First-principles data

CaTaIr2Al (space group I-4m2); SOGGA11; energy of formation: -0.78 eV per atom
Hf2TiNbN4 (space group P2/m); r2SCAN+SOC; energy of formation: -1.71 eV per atom
MgZn2Cd4O7 (space group Imm2); MACE-MPA-0 (machine-learned potential); energy of formation: -1.48 eV per atom
CdZn3SeTe3 (space group Amm2); LDA; energy of formation: -0.45 eV per atom
PtZn2Al (space group P4/mmm); optB88-vdW (remark: doubtful: it includes the strain energy of another functional's geometry); energy of formation: -0.42 eV per atom
fergusonite LuNbO4 (space group C2/c); optB88-vdW (remark: doubtful: it includes the strain energy of another functional's geometry); energy of formation: -3.48 eV per atom
TiIr2In (space group I4/mmm); r²SCAN; energy of formation: -0.67 eV per atom
Rh3Cd (space group P63/mmc); PET-MAD-S 1.6 (machine-learned potential); energy of formation: 0.06 eV per atom
K2Pt3Te4 (space group Fmmm); SCAN (remark: doubtful: it includes the strain energy of another functional's geometry); energy of formation: -0.70 eV per atom
Sr2SiF8 (space group C2/m); GGA-PBEsol; energy of formation: -3.63 eV per atom
SrAgIn2Sn (space group I4mm); LDA; energy of formation: -0.42 eV per atom
BaZn2PtAu (space group I4mm); rMS-RPBEl; energy of formation: -0.54 eV per atom
Co2Al3RuCu2 (space group I4mm); optB86b-vdW (remark: doubtful: it includes the strain energy of another functional's geometry); energy of formation: -0.22 eV per atom
InGa3P4 (space group P3m1); vdW-DF3-opt1; energy of formation: -0.31 eV per atom
Cu2TeI6 (space group R-3); PET-OMat-S+D3(BJ) (machine-learned potential); energy of formation: -0.38 eV per atom
Ca3IrC4 (space group C2/m); MACE-MPA-0 (machine-learned potential); energy of formation: -0.25 eV per atom
YLu3Al4 (space group Im-3m); r²SCAN; energy of formation: -0.43 eV per atom
Nb2AlC (space group R3m); SevenNet-0 (machine-learned potential); energy of formation: -0.55 eV per atom
ZnCdAl2Ga2O8 (space group C2/m); MACE-MPA-0 (machine-learned potential); energy of formation: -2.12 eV per atom
Ir2P2TeS (space group P21); LDA; energy of formation: -0.65 eV per atom
V4Au3 (space group P6/mmm); HSE06; energy of formation: 0.35 eV per atom
SrLa2O2F4 (space group I4/mmm); BLYP; energy of formation: -3.92 eV per atom
Cd6SSe2Te3 (space group P3m1); WC (remark: doubtful: it includes the strain energy of another functional's geometry); energy of formation: -0.43 eV per atom
Cs2Mg3Zr2S8 (space group P-1); GGA-PBEsol; energy of formation: -1.46 eV per atom
Ge4SnSSe4 (space group R3m); MACE-MPA-0 (machine-learned potential); energy of formation: -0.26 eV per atom
Cd3Sc3Bi3SeS2 (space group Cm); PET-OMat-S (machine-learned potential); energy of formation: -0.46 eV per atom
MgZn3Sn4As8 (space group P1); LDA (remark: doubtful: it includes the strain energy of another functional's geometry); energy of formation: -0.15 eV per atom
ZnY2F8 (space group C2/m); GGA-PBEsol; energy of formation: -3.61 eV per atom
SrMgInAl2 (space group Imm2); HSE06 (remark: doubtful: it includes the strain energy of another functional's geometry); energy of formation: -0.28 eV per atom
BaCaGa (space group P4/nmm); r²SCAN; energy of formation: -0.34 eV per atom
YVO4 (space group I41/amd); r2SCAN+rVV10 (remark: doubtful: it includes the strain energy of another functional's geometry); energy of formation: -3.35 eV per atom
SrCaMgBiSb (space group Cmc21); LDA (remark: doubtful: it includes the strain energy of another functional's geometry); energy of formation: -0.96 eV per atom